Computed values

A Lu_{Zr} center (site 1 of 2) in Ba2Zr3O8 (C2/m, monoclinic) (1-in-6 replacement) was studied in PBEsol, where its computed maximum gap around the Fermi energy equals 3.737 eV and its computed electronic gap between occupied and empty levels equals 0.000 eV. the LaCo2Zn5(010) surface (Immm, orthorhombic) (10.8 Å thick) was studied in r²SCAN+rVV10, where its computed energy band gap equals 0.00 eV. Fe15GaAl4 (P4/mmm) was studied in PET-OMat-S (machine-learned potential), where its bulk modulus B0 equals 127 GPa. Within PET-OMat-S (machine-learned potential), Ta2WMn (Fm-3m) is found to have a bulk modulus B0 of 239 GPa. An isolated sheet of PdSeS (P3m1, trigonal) (1-layer) was studied in LDA (remark: doubtful), where its valence band maximum below the vacuum level equals 5.43 eV. A P_{Se} center in Cu3NbS3Se (R3m, rhombohedral) (1-in-4 replacement) was studied in LDA, where its computed maximum gap around the Fermi energy equals 1.432 eV and its computed electronic gap between occupied and empty levels equals 0.000 eV. The (100) surface of Ni2HfGe2 (I4/mmm) (5.7 Å film) was studied in r2SCAN, where its surface energy γ equals 1.94 J m-2. ZnInAl10 (C2/m, monoclinic) was studied in r2SCAN, where its average volume per atom equals 16.6 Å³ per atom. The (100) surface of Cd3Hg2S4Te (Imm2) (8.5 Å film) was studied in PBEsol, where its surface energy γ equals 0.30 J m-2. Within r2SCAN, a Ba_{K} center (8-fold site) in K2P3 (Fddd, orthorhombic) (1-in-16 replacement) is found to have a substitution energy of -0.46 eV. Within HSE06, a neutral S_{i} center in HgZnSTe (I212121, orthorhombic) (pure-element reservoirs, 32-atom supercell) is found to have a defect formation energy of 1.19 eV. Within r²SCAN+D3(BJ), B7N4P3 (Cm, monoclinic) is found to have an average volume per atom of 11.7 Å³ per atom. Within PBEsol, the ordered Ge0.6Si0.4(001) surface (I41/amd, tetragonal) (hydrogen-terminated film, 7.0 Å thick) is found to have a CBM depth below vacuum of 3.36 eV. Within r2SCAN, As substituting for S (site 3 of 4) in PbCd7S8 (Amm2) (12.5% As) is found to have a cell length a of 8.495 Å, a lattice constant b of 8.383 Å, a c-axis length of 11.94 Å, an avg. dopant–NN distance (4 neighbors) of 2.618 Å and a lattice volume change on a per-atom basis of 0.167 %. Within r²SCAN+rVV10+SOC, a Ba_{La} center (site 2 of 2) in La3Co2Ni4 (C2/m, monoclinic) (1-in-9 replacement) is found to have a substitution energy of 1.43 eV. Within r2SCAN, a Sb_{Te} center in ordered CdS0.8Te0.2 (I-4m2, tetragonal) (1-in-5 replacement) is found to have a cell length a of 4.234 Å, a c-axis length of 30.28 Å, an avg. dopant–NN distance (4 neighbors) of 2.746 Å and a lattice volume change on a per-atom basis of -0.065 %. Within PET-OMAD-S (machine-learned potential), a Hg_{Al} center (next to 5 Al, 4 Co and 1 Sc) in ScCo4Al8 (Immm, orthorhombic) (1-in-16 replacement) is found to have a substitution energy of 1.18 eV. Within PBEsol+D3(BJ)-ATM, a neutral N_{C} center in Nb2CN (P-6m2, hexagonal) (32-site supercell) is found to have a density of states N(E) averaged over approximately EF ± 0.4 eV of 0.367 states/eV per atom. Within HSE06, the NbW2Mo3(010) surface (Cmmm, orthorhombic) (19.0 Å thick) is found to have a density of states N(E) averaged over approximately EF ± 0.2 eV of 0.632 states/eV per atom. the Fr4RbBr5(010) surface (Immm, orthorhombic) (7.3 Å thick) was studied in HSE06, where its computed minimum direct energy gap equals 5.032 eV. Within r²SCAN+rVV10, the Ag2CuAl2(11-20) surface (R3m, rhombohedral) (7.1 Å thick) (remark: doubtful: it includes the strain energy of another functional's geometry) is found to have a surface energy γ of 1.33 J m-2. Rb2OsCl4Br2 (I4/mmm) was studied in SevenNet-l3i5 (machine-learned potential), where its average volume per atom equals 31.7 Å³ per atom. Within HSE06, CrPt6Sb (P4/mmm, tetragonal) is found to have a density of states N(E) averaged over approximately EF ± 0.4 eV of 0.384 states/eV per atom, a spin polarization near EF of -2.48 % and a highest spin moment of any atom of 3.495 μB. Within r2SCAN, the Ni5Cu(11-20) surface (P-6m2, hexagonal) (7.4 Å thick) is found to have a density of states N(E) averaged over approximately EF ± 0.2 eV of 1.039 states/eV per atom, a spin polarization near EF of -69.33 % and a highest spin moment of any atom of 0.936 μB.